Simulation summary

crystal & space group & case & functional & remark & vacancy trapping energy of interstitial carbon neglecting zero-point energy (positive when trapping is favorable) [eV] & E_b of interstitial C to the vacancy (with ZPE, E_b > 0 for attraction) [eV] \\
\hline
TiAlN2 & I41/amd & C trapped at a vacancy of Ti, C next to 1 N, one Al atom moved from its own site to a site of Ti, host N displaced off the lattice sites & r2SCAN & not checked against measurements; a site further from the vacancy may bind it more; the lone vacancy reconstructs, with one Al atom moved from its own site to a site of Ti & 0.02 & 0.02 \\